[r2SCAN] ZrNbO₄ [P4̄m2], biaxial ε∥ = -0.75%, (001) plane: atomic volume = 11 A^3/atom